DFT results

ferroelectric orthorhombic hafnium oxide, Ti substituting for Hf next to Zr substituting for Hf (TiHf–ZrHf), charge -1, spin 1/2, about C1 symmetry, nucleus: Ti with 7 O at 2.03 to 2.39 Å, part of the defect and with the most spin by HSE06 hybrid DFT (remark: transition-metal guests' couplings missed their lab check; the electron may be partly the host's own; the orbital term is left out, and may be large) → dipolar hyperfine constant T for ⁴⁷Ti (A∥ = a_iso + 2T) 17.8 MHz
4H-silicon carbide (space group P6₃mc), Mg substituting for Si next to Ti substituting for Si (MgSi–TiSi), 4H polytype, charge -1, spin 1/2, on the quasi-cubic site of Si and the quasi-cubic site of Si, about C1 symmetry, nucleus: Ti with 4 C at 1.92 to 2.03 Å, part of the defect, 4.97 Å from the atom with the most spin by PBEsol on HSE06 geometries (remark: transition-metal guests' couplings missed their lab check; the orbital term is left out, and may be large) → dipolar hyperfine constant T for ⁴⁷Ti (A∥ = a_iso + 2T) 0.67 MHz
rutile titanium dioxide (space group P4₂/mnm), Re substituting for Ti (ReTi), charge 0, spin 3/2, about D2h symmetry, nucleus: Ti with 6 O at 1.93 to 1.99 Å, 3.57 Å from the atom with the most spin, mean of 4 alike by r2SCAN on HSE06 geometries (remark: hardly checked against measurements for such a metal; the orbital term is left out, and may be large; in a test radical the isotropic part was over 25% off the all-electron value) → dipolar hyperfine constant T for ⁴⁷Ti (A∥ = a_iso + 2T) -0.27 MHz
monoclinic zirconia (space group P2₁/c), La substituting for Zr next to Ti substituting for Zr (LaZr–TiZr), charge -2, spin 1/2, about C1 symmetry, nucleus: Ti with 7 O at 1.92 to 2.66 Å, part of the defect and with the most spin by HSE06 hybrid DFT (remark: transition-metal guests' couplings missed their lab check; the orbital term is left out, and may be large) → dipolar hyperfine constant T for ⁴⁷Ti (A∥ = a_iso + 2T) -16.0 MHz
beta-silicon nitride, P substituting for Si next to Ti substituting for Si (PSi–TiSi), charge 0, spin 1/2, about C1 symmetry, nucleus: Ti with 4 N at 1.91 to 1.98 Å, part of the defect and with the most spin by HSE06 hybrid DFT (remark: transition-metal guests' couplings missed their lab check; the orbital term is left out, and may be large) → dipolar hyperfine constant T for ⁴⁷Ti (A∥ = a_iso + 2T) -14.1 MHz
HZO (space group Pc), Ga substituting for Hf next to Ti substituting for Hf (GaHf–TiHf), polar orthorhombic phase, Hf and Zr in alternate (001) planes, charge 0, spin 1/2, about C1 symmetry, nucleus: Ti with 7 O at 1.85 to 2.38 Å, part of the defect, 1.85 Å from the atom with the most spin by DD-PBE0 on HSE06 geometries (remark: transition-metal guests' couplings missed their lab check; a lower, rearranged state exists; the orbital term is left out, and may be large) → dipolar hyperfine constant T for ⁴⁷Ti (A∥ = a_iso + 2T) 0.21 MHz
zircon-type hafnium silicate, Ti substituting for Hf next to an O-site vacancy (TiHf–VO), charge +1, spin 1/2, about Cs symmetry, nucleus: Ti with 7 O at 2.02 to 2.50 Å, part of the defect and with the most spin by DD-PBE0 on HSE06 geometries (remark: transition-metal guests' couplings missed their lab check; the orbital term is left out, and may be large) → dipolar hyperfine constant T for ⁴⁷Ti (A∥ = a_iso + 2T) 16.9 MHz